Simulation summary

* RbTlIn2I2Cl2 [#10]: PBEsol0+SOC volume 39 Å³ per atom
* Mg8In3 [#12], (110) surface, 8.1 Å thick layer: LDA work function 3.1 eV
* YAP (YAlO3), Sn replacing Al (Sn(Al)), on 1 of 8 sublattice sites: GGA-PBEsol calculated widest gap near the Fermi level 3.831 eV, calculated gap between filled and empty levels 0.105 eV
* TaRuGe [#187], (11-20) surface, 6.4 Å thick layer: r²SCAN surface energy 2.3 J/m²